Computed values

Q: What does PET-OMat-S (machine-learned potential) give for MgMn₂Se₃ [Cmcm] (+1.5% biaxial strain in the (001) plane)?
A: The strain energy per atom is 3.189 meV atom⁻¹ and the mean in-plane normal stress in the tension-positive convention is 1.674 GPa.

Q: What does CHGNet 0.3.0 (machine-learned potential) give for CaB2SnO6 [R-3] (-1.5% biaxial strain in the (10-10) plane, other dimensions held)?
A: The strain energy per atom is 3.735 meV atom⁻¹ and the mean in-plane normal stress in the tension-positive convention is -3.684 GPa.

Task: estimate the SevenNet-0 (machine-learned potential) result for HfNiGe₂ [Pmn2₁] (-2.4% uniaxial strain along [001]).
Answer: strain energy per atom 2.423 meV atom⁻¹ and uniaxial stress σ (positive in tension) -1.911 GPa

Q: What does MACE-MPA-0 (machine-learned potential) give for Cd₆Se₅Te [R3] (+1% uniaxial strain along [0001])?
A: The strain energy per atom is 0.512 meV atom⁻¹ and the uniaxial stress σ (positive in tension) is 0.528 GPa.

Task: estimate the GFN1-xTB (tight binding) result for GaIn₆P₇ [R3m] (-2.4% biaxial strain in the (0001) plane, other dimensions held).
Answer: strain energy per atom 15.64 meV atom⁻¹ and mean in-plane normal stress in the tension-positive convention -4.237 GPa

Task: estimate the LDA result for ScIn2GaO6 [R3] (-2.4% uniaxial strain along [11-20], other dimensions held) (remark: doubtful).
Answer: strain energy per atom 7.349 meV atom⁻¹

Task: estimate the PBE result for a 2D slab of ordered In₀.₅Ga₀.₅Se (+0.75% biaxial strain in its plane).
Answer: strain energy per atom 0.872 meV atom⁻¹ and mean normal membrane stress (tension positive) 0.533 N/m

Task: estimate the MACE-MPA-0 (machine-learned potential) result for FeNiS₄ [P2/m] (+0.5% uniaxial strain along [100]).
Answer: strain energy per atom 0.169 meV atom⁻¹ and uniaxial stress σ (positive in tension) 0.800 GPa

Task: estimate the EAM (force field) result for FeAu7 [I4/mmm] (+1% uniaxial strain along [110]).
Answer: strain energy per atom 0.313 meV atom⁻¹ and uniaxial stress σ (positive in tension) 0.631 GPa

Task: estimate the SevenNet-0 (machine-learned potential) result for CoNi₃Si₈ [Pm-3m] (+0.5% biaxial strain in the (001) plane).
Answer: strain energy per atom 0.109 meV atom⁻¹ and mean in-plane normal stress in the tension-positive convention 0.268 GPa

Task: estimate the PBE result for Al6Se7 [P21/m] (+1% biaxial strain in the (100) plane).
Answer: strain energy per atom 1.120 meV atom⁻¹ and mean in-plane normal stress in the tension-positive convention 0.897 GPa

Q: What does MACE-MPA-0 (machine-learned potential) give for ferroelectric lithium metaniobate [R3c] (+1.5% biaxial strain in the (0001) plane)?
A: The strain energy per atom is 3.056 meV atom⁻¹ and the mean in-plane normal stress in the tension-positive convention is 2.854 GPa.

Task: estimate the PET-OMat-S+D3(BJ) (machine-learned potential) result for HfSeS [P-3m1] (-4.5% biaxial strain in the (0001) plane).
Answer: strain energy per atom 45.41 meV atom⁻¹ and mean in-plane normal stress in the tension-positive convention -7.533 GPa

Q: What does PET-OMat-S (machine-learned potential) give for WMo₂Si₆ [C222] (+1% biaxial strain in the (010) plane)?
A: The strain energy per atom is 3.603 meV atom⁻¹ and the mean in-plane normal stress in the tension-positive convention is 4.279 GPa.

Task: estimate the PET-OMat-S (machine-learned potential) result for Sr₂GaAl₂Ge [Pmm2] (+1.5% biaxial strain in the (100) plane, other dimensions held).
Answer: strain energy per atom 3.693 meV atom⁻¹ and mean in-plane normal stress in the tension-positive convention 1.459 GPa

Task: estimate the PBE result for CdZn₂S₃ [P3m1] (+2.4% biaxial strain in the (0001) plane, other dimensions held).
Answer: strain energy per atom 9.881 meV atom⁻¹ and mean in-plane normal stress in the tension-positive convention 3.091 GPa

Task: estimate the PBEsol result for GaAlN2 [P3m1] (-0.5% biaxial strain in the (0001) plane).
Answer: strain energy per atom 0.817 meV atom⁻¹ and mean in-plane normal stress in the tension-positive convention -2.272 GPa

Q: What does Stillinger-Weber (force field) give for HgZnS2 [P3m1] (-0.8% biaxial strain in the (0001) plane)?
A: The strain energy per atom is 1.213 meV atom⁻¹ and the mean in-plane normal stress in the tension-positive convention is -1.086 GPa.

Task: estimate the PET-OMat-S (machine-learned potential) result for GaB₄N₅ [R3m] (+2% biaxial strain in the (10-10) plane, other dimensions held).
Answer: strain energy per atom 13.54 meV atom⁻¹ and mean in-plane normal stress in the tension-positive convention 14.78 GPa

Q: What does r2SCAN give for rhombohedral perovskite GaLaO₃ (+1.2% biaxial strain in the (0001) plane)?
A: The strain energy per atom is 4.087 meV atom⁻¹ and the mean in-plane normal stress in the tension-positive convention is 4.596 GPa.

Task: estimate the PBE+D3(BJ) result for CuAu-ordered GaP₀.₅As₀.₅ (+1% uniaxial strain along [001], other dimensions held).
Answer: strain energy per atom 0.800 meV atom⁻¹ and uniaxial stress σ (positive in tension) 1.177 GPa

Task: estimate the rigid-ion Morse (force field) result for NiAs-type BaO [P63/mmc] (-2.4% uniaxial strain along [1-100]).
Answer: strain energy per atom 1.794 meV atom⁻¹ and uniaxial stress σ (positive in tension) -1.088 GPa

Q: What does PET-OMat-S (machine-learned potential) give for SnSi₆C₇ [R3m] (-3% uniaxial strain along [1-100])?
A: The strain energy per atom is 12.21 meV atom⁻¹ and the uniaxial stress σ (positive in tension) is -11.65 GPa.

Task: estimate the PBEsol result for Pb4SnSe5 [I4/mmm] (+2.4% biaxial strain in the (001) plane, other dimensions held).
Answer: strain energy per atom 13.65 meV atom⁻¹ and mean in-plane normal stress in the tension-positive convention 3.077 GPa